DFT results

1. α-cristobalite SiO2(101) with 4.9 single silanols per nm², band of the C-O stretch of O bonded to C and Hf (mixed with the rock of CH3 bonded to C; the lower in wavenumber of 2 such; 2 modes per cell) at the reacting site after the step O-H* + Hf(OiPr)4 → O-Hf(OiPr)3* + iPrOH, 1.6 nm² cell: GGA-PBEsol (remark: not checked against measurements; another conformer than in r2SCAN+rVV10; the product may have lower forms; rough, from few k-points) per-cell infrared absorption intensity summed over x and y in the surface plane 170 km/mol
2. the reaction WBr5(g) + 5/2 CH3CH(CH3)OH(g) → W(s) + 5/2 CH3C(CH3)O(g) + 5 HBr(g): RPBE//rev-vdW-DF2 (remark: this method missed its lab check, putting depositions too far uphill) reaction energy without zero-point or thermal corrections 2.23 eV, Gibbs free energy of reaction at 200 °C and 1 bar partial pressure of each gas -1.24 eV, Gibbs free energy of reaction at 300 °C and 1 bar partial pressure of each gas -1.82 eV, Gibbs free energy of reaction at 400 °C and 1 bar partial pressure of each gas -2.40 eV
3. a shorted capacitor of polar (Pca21) Hf0.5Zr0.5O2 (001) between W(110) electrodes, 8 cation planes thick, ordered alloy, bcc W strained to fit the film, abrupt single-domain model, polarization counted from cubic fluorite, polarized from bottom to top, with one added H atom between cation planes 2 and 3 from the bottom, one per 79 Å², neutral cell, planes counted from the interface that the polarization points away from: r2SCAN+rVV10 (remark: not checked against measurements) DOS at the Fermi level in cation layer 7 0.0081 per eV per cation, DOS at the Fermi level in cation layer 8 0.21 per eV per cation
4. bare Ta(110), surface Ta atom (bonded to H and 10 Ta, and to Si of the adsorbate; level with the adsorbate-free surface's top heavy atom; one of 2 alike) beside the adsorbed product of the step SiH3* → SiH2* + H* (earlier: SiH4 dissociates at its bond to H), coverage 0.81 per nm²: r2SCAN on r2SCAN+rVV10 geometries (remark: the product may have lower forms) Bader effective charge of tantalum in the ground state 0.18 e, Ta Bader charge (core-hole state, incl. hole charge) -0.57 e
5. phosphosilicate glass with one P to eight Si (modelled as Si32P4O74), reaction P=O + H2 → P(H)-OH of one molecule with one P=O bond, at one 1.45 Å bond picked for a low transition state, with the attacked P bonded to 4 O, and the double bond's O to 1 P, before the molecule comes: r2SCAN+rVV10 (remark: the glass is a bond-switching model) Bader effective charge of the P being attacked 3.78 e, Bader charge on the O atom of the double bond -1.47 e
6. initially bare Ir(100), after adsorbing 20.4 F per nm², reaction 1/2 F2(g) → F(surface), 1.18 nm² cell: r2SCAN+rVV10 (remark: this method missed its lab check; a rebuilt layer, which a real surface needn't reach) mean differential reaction energy over the range from zero to this coverage -2.44 eV, average reaction energy from 13.6 per nm² to this coverage -1.87 eV
7. monoclinic HfO2 [P21/c], Ca on Hf's site next to interstitial Cu, charge 0, spin 1/2, about C1 symmetry, nucleus: Cu with 4 O at 1.90 to 1.94 Å, 1 Ca at 2.52 Å and 1 Hf at 2.58 Å, part of the defect and with the most spin: HSE06 hybrid DFT net unpaired spin inside the atomic Voronoi polyhedron 0.653 electrons, p-projected spin magnetization within the atom's PAW sphere -0.005 electrons, atomic d spin population ρd (PAW sphere) 0.672 electrons
8. amorphous InGaZnO_x (In/Ga/Zn molar ratio 1/1/2), O atom (bonded to 4 Zn; 3.96 Å from the defect) at an O vacancy (charge 0; the missing O was bonded to 2 In and 2 Zn; nearest metals Zn at 1.6 Å, In at 1.9 Å, In at 2.4 Å, Zn at 2.6 Å and Ga at 3.3 Å): r2SCAN meta-GGA (remark: not checked against measurements; a learned potential made the glass; with the core hole its sign may differ) O 1s binding energy shift without final-state effects, relative to the O average in the defect-free film 0.30 eV, ΔEB(O 1s, initial state) with respect to the same site in the defect-free cell 0.03 eV